NbVRu [Cm] was studied in DFT-PBEsol, where its volumetric mass density equals 9.273 g cm⁻³, its average nearest-neighbor distance equals 2.641 Å, its mean bond length at the V site for 8-fold coordination equals 2.651 Å and its mean bond length at the Nb site for 8-fold coordination equals 2.690 Å.
Rb$_{2}$LaBiTe$_{4}$ [P2/m] was studied in DFT-r2SCAN, where its volumetric mass density equals 5.290 g cm⁻³, its average nearest-neighbor distance equals 3.322 Å, its a-axis length equals 8.111 Å, its b lattice parameter equals 4.679 Å, its lattice parameter c equals 8.934 Å and its β (conventional cell) equals 107.6 degrees.
Within DFT-r2SCAN, Mg$_{2}$Zn$_{2}$S$_{3}$Se [R3m] is found to have a volumetric mass density of 3.361 g cm⁻³, an average nearest-neighbor distance of 2.398 Å, an a-axis length of 3.955 Å, a lattice parameter c of 38.79 Å and a mean distance between the magnesium site and the 4 closest atoms of 2.437 Å.
Within DFT-r2SCAN, ScNiZn$_{4}$ [P-6m2] is found to have a volumetric mass density of 6.836 g cm⁻³, an average nearest-neighbor distance of 2.540 Å, an a-axis length of 4.967 Å, a lattice parameter c of 4.152 Å and a mean distance between the scandium site and the 18 closest atoms of 3.114 Å.
Ti$_{2}$Pt$_{2}$AlSb [I-42d] was studied in DFT-r2SCAN, where its volumetric mass density equals 9.333 g cm⁻³, its average nearest-neighbor distance equals 2.581 Å, its a-axis length equals 6.091 Å, its lattice parameter c equals 12.18 Å and its mean distance between the aluminum site and the 4 closest atoms equals 2.590 Å.
LaLu$_{2}$Y$_{3}$Bi$_{6}$ [C2/m] was studied in DFT-r2SCAN, where its volumetric mass density equals 8.713 g cm⁻³, its average nearest-neighbor distance equals 3.137 Å, its a-axis length equals 7.764 Å, its b lattice parameter equals 13.46 Å, its lattice parameter c equals 7.777 Å and its β (conventional cell) equals 109.5 degrees.
Within DFT-r2SCAN, Sr$_{2}$CaAlN$_{3}$ [P4/mmm] is found to have a volumetric mass density of 3.668 g cm⁻³, an average nearest-neighbor distance of 2.165 Å, an a-axis length of 3.717 Å, a lattice parameter c of 9.314 Å and a mean distance between the aluminum site and the 2 closest atoms of 1.746 Å.
BaPb$_{3}$Se$_{4}$ [Cmmm] was studied in DFT-HSE06, where its volumetric mass density equals 7.165 g cm⁻³, its average nearest-neighbor distance equals 3.114 Å, its a-axis length equals 8.905 Å, its b lattice parameter equals 12.57 Å, its lattice parameter c equals 4.450 Å and its mean distance between the barium site and the 6 closest atoms equals 3.208 Å.
PbGe$_{5}$P$_{6}$ [Cm] was studied in r2SCAN+D3(BJ), where its volumetric mass density equals 4.614 g cm⁻³, its average nearest-neighbor distance equals 2.363 Å, its a-axis length equals 6.403 Å, its b lattice parameter equals 11.09 Å, its lattice parameter c equals 7.958 Å and its β (conventional cell) equals 105.5 degrees.
Within r2SCAN+D3(BJ), NbSe$_{2}$H [R3m] is found to have a volumetric mass density of 6.237 g cm⁻³, an average nearest-neighbor distance of 2.304 Å, an a-axis length of 3.417 Å, a lattice parameter c of 19.90 Å and a mean distance between the selenium site and the 6 closest atoms of 2.638 Å.
Within r2SCAN+D3(BJ), C$_{4}$F$_{12}$P$_{2}$ [P-1] is found to have a volumetric mass density of 2.327 g cm⁻³, an average nearest-neighbor distance of 1.402 Å, a minimum first-shell coordination distance d$_{min}$ of P of 1.906 Å and a longest P bond length in the first coordination shell of 1.915 Å.
MgLaPd2Al [I-4m2] was studied in DFT-PBEsol, where its volumetric mass density equals 6.665 g cm⁻³, its average nearest-neighbor distance equals 2.725 Å, its a-axis length equals 4.151 Å, its lattice parameter c equals 11.66 Å and its mean distance between the palladium site and the 5 closest atoms equals 2.619 Å.
zinc-blende BeS [F-43m] (-1% uniaxial strain along [001]) was studied in DFT-r2SCAN, where its volumetric mass density equals 2.368 g cm⁻³, its average nearest-neighbor distance equals 2.107 Å, its minimum first-shell coordination distance d$_{min}$ of S equals 2.107 Å, its longest S bond length in the first coordination shell equals 2.107 Å and its average transverse strain equals 0.287 %. Experimentally, unstrained BeS (cubic, F-43m) has a density of 2.36 g/cm³ (298 K).
Within DFT-HSE06, CdZn$_{4}$S$_{5}$ [R3m] is found to have a volumetric mass density of 4.225 g cm⁻³, an average nearest-neighbor distance of 2.362 Å, an a-axis length of 3.892 Å, a lattice parameter c of 48.02 Å and a mean distance between the sulfur site and the 4 closest atoms of 2.391 Å.
Within DFT-r2SCAN, MnAl$_{2}$ [P6/mmm] (remark: not the ground state) is found to have a volumetric mass density of 3.990 g cm⁻³, an average nearest-neighbor distance of 2.595 Å, an a-axis length of 4.375 Å, a lattice parameter c of 2.734 Å and a mean distance between the aluminum site and the 3 closest atoms of 2.526 Å.
CsYIn$_{2}$BrCl$_{5}$ [P1] was studied in DFT-PBEsol, where its volumetric mass density equals 3.378 g cm⁻³, its average nearest-neighbor distance equals 2.776 Å, its a-axis length equals 7.082 Å, its b lattice parameter equals 7.833 Å, its lattice parameter c equals 8.080 Å and its average distance from Cl to the nearest atom equals 2.632 Å.
TaV$_{3}$CN [Cm] was studied in DFT-r2SCAN, where its volumetric mass density equals 8.709 g cm⁻³, its average nearest-neighbor distance equals 2.021 Å, its a-axis length equals 10.46 Å, its b lattice parameter equals 2.947 Å, its lattice parameter c equals 5.073 Å and its β (conventional cell) equals 118.6 degrees.
Within DFT-r2SCAN, YHfPtPd [F-43m] is found to have a volumetric mass density of 12.07 g cm⁻³, an average nearest-neighbor distance of 2.940 Å, an a-axis length of 6.791 Å and a mean distance between the hafnium site and the 8 closest atoms of 2.940 Å.
Within DFT-r2SCAN, Na$_{5}$NCl$_{2}$ [R-3m] is found to have a volumetric mass density of 1.999 g cm⁻³, an average nearest-neighbor distance of 2.573 Å, an a-axis length of 4.233 Å, a lattice parameter c of 32.10 Å and an average distance from the Na site to its first coordination shell of 2.621 Å.
SrCa$_{5}$Se$_{6}$ [C2/m] was studied in DFT-r2SCAN, where its volumetric mass density equals 3.916 g cm⁻³, its average nearest-neighbor distance equals 2.957 Å, its a-axis length equals 7.342 Å, its b lattice parameter equals 12.72 Å, its lattice parameter c equals 7.341 Å and its β (conventional cell) equals 109.5 degrees.
Cr2NiPtN [P4/mmm, tetragonal] was studied in DFT-r2SCAN, where its volumetric mass density equals 10.38 g cm⁻³, its average nearest-neighbor distance equals 2.099 Å, its mean bond length at the Ni site for 2-fold coordination equals 1.896 Å and its mean bond length at the Cr site for 2-fold coordination equals 1.980 Å.
Within DFT-r2SCAN, LiZrRuAs [F-43m] is found to have a volumetric mass density of 7.629 g cm⁻³, an average nearest-neighbor distance of 2.686 Å, an a-axis length of 6.203 Å and a mean distance between the arsenic site and the 8 closest atoms of 2.686 Å.
Within DFT-r2SCAN, La2InAl [P4/mmm] is found to have a volumetric mass density of 5.932 g cm⁻³, an average nearest-neighbor distance of 3.345 Å, an a-axis length of 3.872 Å, a lattice parameter c of 7.836 Å and a mean distance between the aluminum site and the 8 closest atoms of 3.324 Å.
Hf$_{4}$CuZn [P4/mmm] was studied in DFT-r2SCAN, where its volumetric mass density equals 12.25 g cm⁻³, its average nearest-neighbor distance equals 2.864 Å, its a-axis length equals 3.182 Å, its lattice parameter c equals 11.28 Å and its mean distance between the hafnium site and the 12 closest atoms equals 3.040 Å.